Compound, System, Theory, Remark, Result
α-cristobalite SiO2(101) surface with a single-silanol density of 4.9 nm⁻², "reaction O-Ni(dmamp)* + H2O → O-Ni(OH)* + Hdmamp (co-reactant's ligand exchange; following O-H* + Ni(dmamp)2 → O-Ni(dmamp)* + Hdmamp; the grafted Ni is bonded to one O and one OH of the surface; dmamp = 1-dimethylamino-2-methyl-2-propoxo), lateral cell area of 1.63 nm²", transition-state theory on RPBE//r2SCAN+rVV10, r2SCAN+rVV10 missed its lab check on barriers; a lower path may exist; a spin crossing wasn't calculated; the products lie above the transition state; the reference surface isn't in its lowest form; the reference surface relaxed to a lower form, "log10 of the rate constant of crossing the barrier in s⁻¹ (from the adsorbed state, 100 °C) 7.9; log10 of the rate constant of crossing the barrier in s⁻¹ (from the adsorbed state, 200 °C) 8.9; log10 of the rate constant of crossing the barrier in s⁻¹ (from the adsorbed state, 300 °C) 9.6; log10 of the rate constant of crossing the barrier in s⁻¹ (from the adsorbed state, 400 °C) 10.1"
bare Ge(111)-(2×2) surface with adatoms, "reaction Al(CH3)3(g) → Al(CH3)2* + CH3* (dissociative adsorption; Al(CH3)2 goes to the Ge rest atom and CH3 to the Ge adatom) at an adatom and the nearest rest atom (bare Ge and bare Ge), lateral cell area of 1.66 nm²", transition-state theory on HSE06-D3(BJ)//r2SCAN+rVV10, r2SCAN+rVV10 missed its lab check on barriers, "log10 of the rate constant of crossing the barrier in s⁻¹ (from the adsorbed state, 300 °C) 9.8; log10 of the rate constant of crossing the barrier in s⁻¹ (from the adsorbed state, 400 °C) 10.2; log10 of the rate constant of crossing the barrier in s⁻¹ (from the adsorbed state, 500 °C) 10.5"